Calculated properties

Q: What does HSEsol give for an In₂AlP₂As(112̄0) slab (space group P3m1) (film 8.3 angstroms in thickness)?
A: The electron affinity χ is 3.8 eV.

Task: estimate the DFT-PBEsol result for Ti₃CN₂ (space group P3̄m1).
Answer: cell length a 2.995 angstrom and c 7.339 angstrom

Q: What does PET-OMAD-S (machine-learned potential) give for In₄NAs₂Sb (space group Pmm2)?
A: The formation energy per atom is 0.0 eV/atom.

Task: estimate the DFT-PBEsol result for a neutral C-on-N antisite in Ta6CN2 (space group P-31m) (27-atom cell, from the pure elements) (remark: doubtful: it includes the strain energy of another functional's geometry).
Answer: formation energy 1.5 eV

Q: What does r2SCAN+D3(BJ) give for Br(Se) (site 1 of 4) in MoSeTe (space group Pm) (1 of 8 replaced)?
A: The cell length a is 6.132 angstrom, the lattice parameter b is 3.389 angstrom, the c is 13.65 angstrom, the avg. dopant–NN distance (3 neighbors) is 2.724 angstrom and the relative change in volume per atom is 1.250 %.

Task: estimate the DFT (LDA) result for a RhCo(112̄0) slab (space group P6̄m2) (film 7.9 angstroms in thickness).
Answer: E_vac − E_F 4.5 eV

Task: estimate the PBE+D3(BJ) result for Fe(Nb) in WNbS₃Te (space group P3m1) (1 of 4 replaced) (remark: doubtful).
Answer: average DOS within approximately ±0.4 eV of the Fermi level 0.264 states/eV per atom

Q: What does DFT-PBE give for a WGeSi(110) slab (space group I4mm) (film 9.3 angstroms in thickness)?
A: The average distance from each atom to its closest neighbor is 2.560 angstrom, the film thickness (nucleus to nucleus) is 7.393 angstrom and the minimum atomic pair distance r_min is 2.508 angstrom.

Task: estimate the DFT-PBE result for Sn substituting for Ga in zinc-blende GaAs (space group F-43m) (1 in 16).
Answer: cell length a 5.795 angstrom, avg. dopant–NN distance (4 neighbors) 2.671 angstrom and relative change in volume per atom 2.680 %

Q: What does DFT-PBE give for Hf₃ZrC₄ (space group Pm3̄m)?
A: The theoretical band gap is 0.0 eV.

Q: What does CHGNet 0.3.0 (machine-learned potential) give for a GdH₃O₃(0001) slab (space group P6₃/m) (film 9.1 angstroms in thickness)?
A: The E_surf is 0.4 J m-2.

Task: estimate the DFT-HSE06 result for a free-standing 2D crystal of ScGe₂SbSe₅ (space group P3m1) (2-layer slab) (remark: doubtful: the step to a band edge, which was taken from another method's bands, may not hold here).
Answer: E_vac − E_F 6.4 eV

Q: What does HSE06@PBE give for Mg₂CdZnO₄ (space group Amm2)?
A: The theoretical band gap is 3.0 eV.

Q: What does DFT-PBEsol give for Ni(Cr) in CuCrS₂ (space group R3m) (1 of 7 replaced) (remark: doubtful)?
A: The cell length a is 3.454 angstrom, the c is 18.05 angstrom, the avg. dopant–NN distance (7 neighbors) is 2.411 angstrom and the relative change in volume per atom is -0.829 %.

Q: What does DFT-PBEsol give for a V₂MnCo(110) slab (space group P4/mmm) (film 6.1 angstroms in thickness)?
A: The E_surf is 2.8 J m-2.

Task: estimate the DFT-PBE result for In(Cd) (site 4 of 4) in MgCd₄ZnTe₆ (space group Cm) (1 of 12 replaced).
Answer: cell length a 15.36 angstrom, lattice parameter b 4.619 angstrom, c 13.12 angstrom, avg. dopant–NN distance (4 neighbors) 2.961 angstrom and relative change in volume per atom 1.101 %

Q: What does WC give for a wurtzite GaSb(101̄0) slab (space group P6₃mc) (film 3.7 angstroms in thickness)?
A: The electron affinity χ is 3.8 eV.
Experimentally, GaSb (F-43m) has an electron affinity of 4.06 eV (approximate value).

Task: estimate the DFT-r2SCAN result for a (11-20) film of TiS (about 8 Å thick).
Answer: average DOS within approximately ±0.2 eV of the Fermi level 0.666 states/eV per atom

Q: What does WC give for a MnP-type CrP(001) slab (film 11.8 angstroms in thickness) (remark: doubtful)?
A: The average DOS within approximately ±0.2 eV of the Fermi level is 1.008 states/eV per atom.

Q: What does SevenNet-0 (machine-learned potential) give for Al(Ru) in LaSc₂RuO₆ (space group R3) (1 of 4 replaced)?
A: The substitutional energy is -5.6 eV.

Q: What does DFT-PBEsol give for AgInSe₂ (space group P4/nmm)?
A: The average DOS within approximately ±0.2 eV of the Fermi level is 0.287 states/eV per atom.

Task: estimate the SevenNet-0 (machine-learned potential) result for Fᵢ[0] in monoclinic NaOH (24-site supercell, all Δμ = 0 relative to the elemental phases).
Answer: formation energy -2.1 eV

Q: What does DFT-PBE give for WAlN₂ (space group Cm)?
A: The ρ is 10.28 g/cc, the average distance from each atom to its closest neighbor is 2.050 angstrom, the cell length a is 11.68 angstrom, the lattice parameter b is 2.820 angstrom, the c is 7.519 angstrom and the conventional-cell β is 110.8 deg.

Task: estimate the DFT (LDA) result for a rock-salt PbSe(001) slab (film 6.2 angstroms in thickness).
Answer: E_surf 0.3 J m-2

Q: What does DFT-PBE give for a ScTaC₂(112̄0) slab (space group R3̄m) (film 9.6 angstroms in thickness)?
A: The E_vac − E_F is 3.6 eV.

Q: What does DFT-PBE give for v(V)[0] in ScV₄N₅ (space group P4/mmm) (30-site supercell, all Δμ = 0 relative to the elemental phases)?
A: The formation energy is 3.3 eV.

Task: estimate the DFT (LDA) result for Se(S)[0] in a sheet of Ga₂SeS (48-atom host supercell).
Answer: IP 5.7 eV

Q: What does DFT (LDA) give for CsRbPdCl₆ (space group F4̄3m)?
A: The theoretical maximum gap around the Fermi energy is 1.103 eV and the theoretical E_gap (HOMO-LUMO) is 1.103 eV.

Task: estimate the PET-OMat-S (machine-learned potential) result for V(C)[0] in Zr₂AlC MAX phase (32-site supercell, all Δμ = 0 relative to the elemental phases).
Answer: formation energy 2.9 eV

Q: What does AM05 give for B(Si) in beta-Si₃N₄ (16.7% B doping) (remark: doubtful: the moment doesn't fit the electron count, so bands are partly filled on this k-mesh)?
A: The total magnetic moment per cell is 0.541 μ_B and the maximum site-projected spin moment is 0.174 μ_B.

Q: What does DFT-PBE give for a SnCSi₆(112̄0) slab (space group R3m) (film 11.3 angstroms in thickness)?
A: The E_surf is 0.8 J m-2.

Task: estimate the PBE0 result for a Ga₅P₃As₂(112̄0) slab (space group R3m) (film 4.0 angstroms in thickness).
Answer: theoretical direct gap E_g,dir 3.332 eV
As measured, GaP0.6As0.4 (alloy, F-43m) has a smallest direct gap of 2.16 eV (polycrystal, 1e+17 carriers per cm³, 300 K, electroreflectance).